RPBE predicts that the coincidence interface of Al-terminated θ-CuAl2(001) with TiN(001) (matched at 1:4 surface cells, rotated by 0°, TiN strained by 0.3% and 0.3%) (remark: not checked against measurements; an idealized interface) has an energy per unit area to cleave the CuAl₂ just behind its interfacial layer of 2.00 J/m^2. r2SCAN+rVV10 predicts that the coincidence interface of Al-terminated θ-CuAl2(001) with Ti(0001) (matched at 3:15 surface cells, rotated by 15°, Ti strained by 0.1% and -3.6%) (remark: not checked against measurements; an idealized interface; the partner is strained, as a thick film wouldn't be; the partner has distorted; the interface was relaxed in a higher electronic state; its electronic or magnetic state is unsure) has an energy per unit area to cleave the CuAl₂ just behind its interfacial layer of 2.56 J/m^2.